Calculations on Pb4CdTe3Se2 (space group No. 12) with BEEF-vdW (remark: doubtful: the cell and its end members may not have kept one structure) yield a mixing enthalpy with respect to I4/m Pb4CdTe5 and I4/m Pb4CdSe5 of 14.20 meV atom⁻¹.